r2SCAN meta-GGA run on Co-Ni-Ag-Al compound Co3NiAg2Al15 in Cm finished: theoretical VBM–CBM gap = 0.0 eV
r2SCAN+SOC run on indium bismuth telluride InBi4Te7 in P-3m1, W-on-Bi substitution (site 1 of 2), 8.33% W substitution finished: electronic DOS in a window of about ±0.4 eV centered on the Fermi energy = 0.231 states/eV per atom
GGA-PBEsol run on Pd-Au compound Pd5Au in Cmmm finished: bulk modulus = 199 GPa
GGA-PBEsol run on Ba-Ga-Al-Sn compound Ba5Ga2Al3Sn in P-6m2, Cd-on-Ga substitution, 12.5% Cd substitution (remark: doubtful) finished: electronic DOS in a window of about ±0.4 eV centered on the Fermi energy = 0.458 states/eV per atom
r2SCAN+rVV10+SOC run on Au-Zn-Al compound Au2ZnAl2 in Pmmn, (100)-oriented surface, thickness t = 10.7 Å finished: electron work function = 4.7 eV
HSE06 hybrid DFT run on yttrium tantalum nitride YTa2N4 in Cmcm, B-on-N substitution (next to 3 Ta and 2 Y), 1 in every 24 substituted finished: ΔE_sub = 3.6 eV
MACE-MPA-0 (machine-learned potential) run on Ba-Sr-Pd-Ga compound BaSrPdGa in R3m finished: bulk modulus = 16 GPa
HSE06 hybrid DFT run on sodium erbium chloride Na3ErCl6 in P21/c, (010)-oriented surface, thickness t = 3.6 Å finished: largest on-site spin moment = 2.971 μ_B
r2SCAN meta-GGA run on NaCl-type neodymium phosphide, Ca-on-Nd substitution, 1 in every 16 substituted (remark: doubtful) finished: ΔE_sub = 1.7 eV
HSE06 hybrid DFT run on Ta-Nb-Co compound Ta3Nb4Co6 in R-3m, (10-11)-oriented surface, thickness t = 12.6 Å (remark: doubtful: it includes the strain energy of another functional's geometry) finished: surface formation energy = 3.1 J/m²
r2SCAN meta-GGA run on Ti-Ta-Co-Al compound TiTaCo2Al4 in P4mm finished: unit cell dimension a = 3.830 angstrom, c-axis lattice parameter = 7.842 angstrom
SOGGA11 run on D88 Zr5Si3, In-on-Zr substitution (15-fold site), 1 in every 20 substituted finished: electronic DOS in a window of about ±0.4 eV centered on the Fermi energy = 0.562 states/eV per atom